First-principles data

| Compound | Symmetry | Theory | Result |
|---|---|---|---|
| Sc4Co3Cd3 | P4/mmm, tetragonal | DFT (r2SCAN) | volume per atom 17.9 Å^3/atom |
| CaSnTe2 | I41/amd, tetragonal | the study of doping limits (r²SCAN+rVV10, against HSE06's band edges) | p-type doping limit above the VBM -0.57 eV; EC − EF at the n-type doping limit 0.61 eV |
| Sc2HgB3 | P-3m1, trigonal | r²SCAN+rVV10 | formation energy -0.75 eV atom⁻¹ |
| NaLa4Pd15 | P4/mmm, tetragonal | DFT (r2SCAN) | K0 116 GPa |
| Cd2GaAlAs2S2 | P21 | DFT (r2SCAN) | formation energy -0.68 eV atom⁻¹ |
| RhSnSb | F-43m | DFT (r2SCAN) | G-modulus 15 GPa; Young's modulus 44 GPa |
| Ba4Ta2S9 | P321, trigonal | DFT (r2SCAN) | net magnetization 0.00 μ_B/atom |
| HgAu2SiTe4 | I-42m | r²SCAN+rVV10 | calculated density 7.74 g/cm³; cohesive energy of the solid 2.93 eV atom⁻¹; Fermi-level density of states 0.021 per eV per atom |